First-principles data

missing N atom near the interface of a Si3N4 film on Si(001), d = 1.6 Å from interface 2 into a-Si3N4, local coordination 3 × Si; HISS (remark: one site in one model; one charge is only metastable; the glass itself may hold the carrier; the same calculation in HSE06 missed its lab check); +1/0 CTL with respect to the VBM of Si 2.33 eV; +1/-1 CTL with respect to the VBM of Si 2.24 eV; 0/-1 CTL with respect to the VBM of Si 2.16 eV
corundum (aluminum oxide), N on the O site adjacent to a H interstitial (N_{O}–H_{i}), charge -1, spin 1/2, about C1 symmetry, nucleus: Al with 6 O at 1.88 to 1.97 Å and 1 H at 1.93 Å, 1.93 Å from the atom with the most spin; DFT-HSE06 (remark: this charge is never the stable one); ²⁷Al quadrupolar coupling constant 0.83 MHz; ηQ 0.41; site spin magnetisation (Voronoi-cell integration) 0.005 electrons; s-projected spin magnetization within the atom's PAW sphere -0.003 electrons; atomic p spin population ρp (PAW sphere) 0.001 electrons; atomic d spin population ρd (PAW sphere) 0.006 electrons
tetragonal STO, Cu on the Ti site (Cu_{Ti}), charge -2, spin 1/2, about C1 symmetry, nucleus: Cu with 6 O at 1.98 to 2.11 Å, part of the defect and with the most spin; PBEsol on HSE06 geometries (remark: transition-metal guests' couplings missed their lab check; much of the isotropic part may be the PAW potential's error; some of the distortion may be the host's own; the orbital term is left out, and may be large); copper-63 isotropic hyperfine parameter -170 MHz
an O vacancy with added Cl near the interface of amorphous Al2O3 on bixbyite In2O3(001), 0.0 Å into the bixbyite In2O3 from interface 1; DFT-HSE06 (remark: one site in one model; includes a wider rearrangement of the stack; not checked against measurements); Cl binding energy at fixed charge state q = +1 (free-atom reference, positive = bound) 5.03 eV; Cl binding energy (relative to the isolated atom, positive means bound) with the electron chemical potential at the VBM of In2O3 (bixbyite) 2.38 eV; E_bind(Cl) (isolated-atom reference, exothermic positive, EF at midgap of bixbyite In2O3) 3.68 eV; Cl removal energy referenced to the free atom at EF = Ev + Eg of bixbyite In2O3 (positive if bound) 4.38 eV
reaction Sc(CH3CH(CH2)CH3)Cp2* + H* → ScCp2* + CH3CH(CH3)CH3* on Al/Sc-terminated Al3Sc(111); harmonic transition-state theory on r2SCAN+rVV10//rev-vdW-DF2 (remark: the same calculation in rev-vdW-DF2 missed its lab check on barriers); log₁₀(k_−1/s⁻¹), reverse step, per site with θ = 1 for each reacting adsorbate, T = 300 °C -3.7
oxygen-vacancy–fluorine complex near the interface of an amorphous HfO2 film on amorphous InGa3Zn2O8, within non-crystalline InGa3Zn2O8, 6.3 Å from interface no. 1; DFT-HSE06 (remark: one site in one model; includes a wider rearrangement of the stack; not checked against measurements); F binding energy at fixed charge state q = +1 (free-atom reference, positive = bound) 6.48 eV; Eb(F) at EF = EC of a-InGa3Zn2O8 (vs. free F atom, Eb > 0 means bound) 4.96 eV
free pair of neutral sodium and zirconium atoms, lowest electronic state found, head-on collision, vs. center-of-mass energy; scalar-relativistic PBE0 (remark: not checked against measurements); closest-approach distance at 1000 eV 0.4836 Å; closest-approach distance at 3000 eV 0.3155 Å
single Au atom on freestanding graphene containing a V6 pore (one missing hexagon), adatom at its binding site; r2SCAN+rVV10; QTAIM charge of Au 0.41 e; Hirshfeld atomic spin moment, Au 0.04 Bohr magnetons; spin moment of the whole cell (N↑ − N↓) 1 Bohr magnetons; shortest Au–C distance d_min 1.96 Å
gaseous RhCp(N2), name: (cyclopentadienyl)(dinitrogen)rhodium; ωB97M-V//ωB97X-D3(BJ) (remark: a ground state's spin is unsure); 2S+1 (ground state) 3
wurtzite gallium(III) nitride [P63mc], Al on the Ga site adjacent to a Ga-site vacancy (Al_{Ga}–V_{Ga}), charge -1, spin 1, about C1 symmetry, nucleus: Al with 4 N at 1.80 to 1.92 Å, part of the defect, 3.87 Å from the atom with the most spin; DFT-HSE06 (remark: the isotropic part lacks core polarization); ²⁷Al Fermi contact coupling A_iso -1.67 MHz; ²⁷Al dipolar hyperfine coupling b (A∥ = a_iso + 2b) 0.20 MHz
low-density a-InGaZnO4 model with ρ = 4.75 g·cm⁻³, O atom (bonded to 1 In and 2 Ga at 1.81 to 2.15 Å), quenched structure 1, no defects; LAK on r2SCAN geometries (remark: such values missed their lab check; a learned potential made the glass); ¹⁷O C_Q 4.35 MHz
inward transport of atomic oxygen at the RuAl (100) facet terminated by aluminum, oxygen at 1.4 atoms per nm², moving from its lowest energy minimum at depths up to 2.15 Å to its lowest at depths of 2.15 to 4.3 Å; BEEF-vdW + harmonic transition-state theory on rescaled rev-vdW-DF2 geometries and vibrations (remark: not checked against measurements); log10 k (k in s⁻¹) at 200 °C 2.7; log10 k (k in s⁻¹) at 300 °C 4.4; log10 k (k in s⁻¹) at 400 °C 5.7